DFT results

α-aluminum oxide (space group R-3c), Zn–Zn complex (ZnAl–ZnAl), charge -1, spin 1/2, about C1 symmetry, nucleus: O with 3 Al at 1.82 to 1.95 Å and 1 Zn at 2.15 Å, 2.78 Å from the atom with the most spin | r²SCAN on HSE06 geometries (remark: HSE06, which gave the structure, may spread the hole too far; in a test radical the isotropic part was over 25% off the all-electron value) | isotropic ¹⁷O hyperfine coupling a: -12.9 MHz | axial ¹⁷O hyperfine coupling b (A∥ = a + 2b): -12.9 MHz
monoclinic HfO2 (space group P21/c), Ti on Hf's site next to interstitial Li, charge 0, spin 1/2, about C1 symmetry, nucleus: O with 1 Ti at 2.02 Å and 2 Hf at 2.03 Å, 2.02 Å from the atom with the most spin | r²SCAN on HSE06 geometries (remark: in a test radical the isotropic part was over 25% off the all-electron value) | isotropic ¹⁷O hyperfine coupling a: 0.50 MHz | axial ¹⁷O hyperfine coupling b (A∥ = a + 2b): -2.15 MHz